r²SCAN+rVV10 gives AsH3 adsorbed on bare monoclinic HfO2(-111) (coverage 0.76 per nm², intact) (remark: not checked against measurements) a ΔE_ads (negative means binding) of -0.64 eV.
DFT (r2SCAN) predicts that zinc diffusion via vacancies in nickel monoaluminide (space group #221) (on Ni's site, paired with a vacancy of Ni) (remark: this method missed its lab check; an upper bound) has an activation energy of diffusion at a fixed vacancy concentration of 2.81 eV.
r²SCAN+rVV10 predicts that NiCp2 adsorbed on bare W(110) (coverage 0.88 per nm², intact) (remark: partly dissociated, with a bond stretched by over 18%) has a minimum Ni-W distance between adsorbate Ni and surface W of 2.39 Å, a minimum C-W distance between adsorbate C and surface W of 2.19 Å, a minimum H-W distance between adsorbate H and surface W of 2.09 Å, a largest Ni-C bond length change, adsorbed minus free molecule of 1.192 Å, a largest adsorption-induced change in C-C bond length of 0.103 Å and a largest C-H bond length change, adsorbed minus free molecule of 0.055 Å.
ωB97M(2) with measured sublimation enthalpies and rev-vdW-DF2's formation energy of the solid predicts that the reaction Ru(EtCp)2(g) + 1/2 [AlH(CH3)2]3(g) → RuAl(s) + 1/2 Al(CH3)3(g) + 2 cyclo[C(CHCH3)CHCHCHCH](g) + H2(g) + 3/2 CH4(g) (remark: the same calculation in ωB97M-V missed its lab check) has a change in enthalpy on reaction, ΔH, at 298 K of 1.75 eV.
DFT (r2SCAN) gives the N_i–O_N center in wurtzite gallium nitride (in its lowest form at each charge) (remark: not checked against measurements) a relaxation volume ΔV_rel of the 0 charge state of 10.5 Å^3, a strain derivative of the formation energy in charge state 0 under tensile biaxial strain in the (001) plane of -101 meV/%, a rate of change of the formation energy with uniaxial-stress tensile strain along [100], q = 0, lowest value over orientations of -52 meV/% and a dE_f/dε for uniaxial stress ∥ [100] (ε > 0 in tension, q = 0, max. over orientations) of 2 meV/%.
scalar-relativistic MP2 gives a free pair of neutral palladium and bismuth atoms (lowest electronic state found, classical scattering by the repulsive part of the potential, by centre-of-mass energy) (remark: not checked against measurements) a momentum-transfer cross section at 100 eV of 5.76 Å² and a momentum-transfer cross section at 300 eV of 3.83 Å².
r²SCAN+rVV10 on rescaled r²SCAN geometries predicts that the V_N–O complex in hafnium nitride (space group #225) (O next to 6 Hf) (remark: not checked against measurements) has a vacancy trapping energy of interstitial oxygen neglecting zero-point energy (positive when trapping is favorable) of 3.53 eV and an O–vacancy binding energy (relative to interstitial O, positive for attraction, with r2SCAN ZPE correction) of 3.60 eV.
RPBE gives the fcc Cu(111)/F (12 atoms/nm²)/fcc Cu(111) interface (listed from the bottom up, close-packed rows parallel, the two leads aligned) (remark: the same calculation in r2SCAN missed its lab check; an idealized interface) a W_sep,min of 0.22 J/m^2.
HISS + transition-state theory with r²SCAN prefactors predicts that oxygen vacancy (V_O) in amorphous indium gallium oxide with In:Ga = 3:1 (180-atom sample no. 2) (remark: a learned potential made the glass; not checked against measurements; the highest saddle's energy is only estimated) has an effective activation energy of defect diffusion, charge state +2, 100 to 400 °C of 2.07 eV and a base-10 logarithm of the diffusivity prefactor D_0 in cm²/s in the +2 charge state, 100–400 °C of 0.1.
B2GP-PLYP-D3(BJ)//ωB97X-D3(BJ) gives the gas-phase ion-pair formation e⁻ + GaF3(NHMe2) → GaF2(NHMe2)⁺ + F⁻ + e⁻ (remark: not checked against measurements) a thermodynamic energy threshold E_thr at 0 K of 9.12 eV.
optB88-vdW//rev-vdW-DF2 gives breakdown of CCCC already adsorbed on Si-terminated Mo3Si(110) into CCC* and adsorbed C (remark: not checked against measurements) a reaction energy with each species adsorbed separately of 0.88 eV.
DFT (r2SCAN) predicts that an O atom (bonded to 2 In and 1 Zn; to 3 In and 1 Zn without the defect; 2.92 Å from the defect) at interstitial H (charge -1; as a hydroxyl; nearest metals In at 2.6 Å, Zn at 2.7 Å, In at 2.7 Å, Ga at 3.0 Å and Ga at 3.1 Å) in amorphous InGaZnO4 with a low mass density of 4.75 g cm⁻³ (remark: such values missed their lab check; a learned potential made the glass; metals trap two of the electrons, and in HSE06 such forms are almost never as stable as charge +1; the sign means little, as η is near 1) has a ¹⁷O quadrupolar coupling constant C_Q of 4.74 MHz and a quadrupolar asymmetry of 0.91.